DFT results

formula & symmetry & system & theory & remark & electron effective mass [m₀] \\
\hline
Tl$_{2}$SCl$_{4}$Br$_{2}$ & I4/mmm, No. 139 & - & DFT-PBEsol & - & 0.43 \\
GeH$_{3}$Cl (monochlorogermane) & Cmc2$_{1}$, No. 36 & at 2 GPa & MS0 & - & 0.54 \\
MgAg$_{2}$SiO$_{4}$ & I-4, No. 82 & at 4 GPa & DFT-PBEsol & - & 0.36 \\
RhLiSe$_{2}$ & R-3m, No. 166 & - & DFT-r2SCAN & doubtful & 0.64 \\
C8H22N2O20 & P-1 & - & r2SCAN+D3(BJ) & doubtful & 6.50 \\
LaRbSe$_{2}$ & R-3m, No. 166 & on the lattice of RbLaS2 & DFT-PBEsol & - & 0.50 \\
Al2Se3S2 & Cm & +2% uniaxial strain along [010], other dimensions held & MGGAC & - & 0.74 \\
MgTa2O6 & P42/mnm & +3% uniaxial strain along [110], other dimensions held & DFT-r2SCAN & - & 1.75 \\
MgCu$_{2}$Sr$_{2}$O$_{2}$Se$_{2}$ & I4/mmm, No. 139 & at 16 GPa & DFT-r2SCAN & - & 0.40 \\
NaHTe & P4/nmm, No. 129 & - & rev-vdW-DF2 & - & 0.34 \\
Ag$_{5}$PO$_{4}$F$_{2}$ & Amm2, No. 38 & - & DFT-r2SCAN & - & 0.45 \\
AgRbCsSb & P2$_{1}$/m, No. 11 & - & DFT-PBEsol & doubtful & 0.42 \\
GaB$_{2}$N$_{2}$P & P3m1, No. 156 & - & DFT-r2SCAN & - & 0.33 \\
ordered Ba$_{0.5}$Sr$_{0.5}$AuO$_{4}$ & P1, No. 1 & - & DFT-r2SCAN & - & 1.22 \\
elpasolite YbNaCs$_{2}$Cl$_{6}$ & - & +2.4% biaxial strain in the (001) plane & DFT-PBEsol & - & 0.38 \\
ordered In$_{0.8}$Ga$_{0.2}$P$_{0.8}$As$_{0.2}$ & I-4m2, No. 119 & - & DFT-r2SCAN & - & 0.07 \\
Ge$_{2}$PbCl$_{7}$F & Cm, No. 8 & - & r2SCAN+rVV10 & - & 1.13 \\
α-perfluoromethane & C2/c, No. 15 & at 4 GPa & DFT (LDA) & - & 1.67 \\
PdNiK$_{4}$Se$_{4}$ & C2/m, No. 12 & - & DFT-PBEsol & - & 0.55 \\
MnGe4S5 & I4 & - & HISS & not the ground state & 0.36 \\
SnMg$_{6}$O$_{8}$ & Fm-3m, No. 225 & +1.5% biaxial strain in the (001) plane, other dimensions held & MS0 & - & 0.35 \\
Al$_{2}$MgSe$_{4}$ & Aem2, No. 39 & - & DFT-r2SCAN & - & 0.32 \\
Sn$_{2}$CaSe$_{3}$ & Immm, No. 71 & - & DFT-PBEsol & - & 0.16 \\
NaClF & I4/mmm, No. 139 & -1.6% biaxial strain in the (110) plane & DFT-PBEsol & - & 0.87 \\